Crystal & Space group & System & observed & Theory & Result \\
\hline
TaMo3S6Se2 & P-6m2 & I substituting for Se, 1 in 8 & - & HSE06+D3(BJ) & near-Fermi-level density of states (DOS, window half-width ≈ 0.4 eV) 0.125 states/eV per atom \\
double perovskite lanthanum zinc titanate & - & selenium atom occupying an oxygen lattice site (site 3 of 3), 1 in every 24 substituted & - & MACE-MPA-0 (machine-learned potential) & ΔE_sub 4.7 eV \\
Tl2ZrF6 & P-3m1 & - & - & HSE06 & theoretical energy gap 6.2 eV \\
Ti2Nb4N3 & Cm & antimony atom occupying a niobium lattice site (site 3 of 3), 1 in every 12 substituted & - & r²SCAN & lattice parameter a 5.319 angstrom; unit-cell edge length b 9.141 angstrom; c lattice constant 4.894 angstrom; mean dopant–neighbour distance over the 3 closest atoms 2.472 angstrom; change in cell volume per atom 1.480 % \\
AlGaGe2O7 & Cc & - & - & SevenNet-l3i5 (machine-learned potential) & volume per atom 12 Å³/atom \\
Mg6Sn2O & P-3m1 & - & - & r²SCAN & Θ_D (elastic) 335.8 K \\
BaMnCoP2 & I-4m2 & - & - & LDA & volume per atom 17 Å³/atom \\
Ti3Mn8Ga & P3m1 & magnesium atom occupying a titanium lattice site (next to 12 Mn and 4 Ti), 1 in every 9 substituted & - & r²SCAN & ΔE_sub 1.5 eV \\
Rh4CuZn3 & I4/mmm & neutral antisite rhodium on the copper sublattice, 32-atom host supercell & - & r²SCAN & average nearest-neighbor outward relaxation at the defect site 0.044 angstrom; displacement d_max of the most displaced host atom 0.080 angstrom \\
Ca2LaInSe3S & Pm & - & - & MACE-MPA-0+D3(BJ) (machine-learned potential) & ΔH_f -1.7 eV atom⁻¹ \\
CuHgSI(010) slab & Pna21 & 12.5 Å thick film & - & HISS & electron affinity 3.9 eV \\
Hf2Zr2NbN5(010) slab & Imm2 & 9.0 Å thick film & - & v2-sregTM & electron work function 2.4 eV \\
Mg5AgSn4(110) slab & P4/mmm & 4.7 Å thick film & - & HSE06 & electron work function 4.1 eV \\
Nb3N2(10-11) slab & R-3c & 8.7 Å thick film & - & HISS & theoretical energy gap 0.0 eV \\
Hf2TiGeO8 & Pmmm & indium atom occupying a titanium lattice site, 1 in every 4 substituted & - & r²SCAN & ΔE_sub 6.7 eV \\
zircon-type ZrSiO4 & - & chromium atom occupying a silicon lattice site, 1 in every 8 substituted & undoped ZrSiO4 (body-centred tetragonal, I41/amd): band gap = 6.5 eV (approximate experimental value) & r²SCAN & theoretical max. energy gap near E_F 1.821 eV; theoretical gap between the highest occupied and lowest unoccupied levels 1.821 eV \\